compound & system & theory & remark & result \\
\hline
O at the Σ19 (331)[1-10] symmetric tilt grain boundary in fcc Cu & interstitial, 3.59 solute atoms per nm² & PBEsol + Landauer transport & the same calculation in r2SCAN missed its lab check on pure metals' clean boundaries; the solute changed the boundary's structure; may not be converged & specific resistance added to the clean boundary's 0.144 fΩ m²; specific resistance 0.396 fΩ m²; mean electron reflection probability 31.4 %; Landauer conductance per area 0.7935 ×10¹⁵ S/m² \\
gas-phase dissociative electron attachment e⁻ + Ir(EtCp)(C2H4)2 → Ir(C2H4)2⁻ + EtCp & - & r²SCAN-D4//ωB97X-D3(BJ) & not checked against measurements & thermochemical threshold energy at 0 K 2.77 eV \\
gaseous SiMeCl2⁺ & singlet, cation of: dichloro(methyl)silicon & ωB97X-D3(BJ) & - & Si-C distance 1.814 Å; Si-Cl distance (center to ligand) 1.955 Å; smallest C-Si-Cl angle 121 degrees; largest C-Si-Cl angle 122 degrees; Cl-Si-Cl angle 117 degrees \\
one Ar atom on free-standing graphene with a divacancy whose 4 rim atoms are replaced by O & in its physisorption well & r²SCAN+rVV10 & - & net spin moment 0.00 μB \\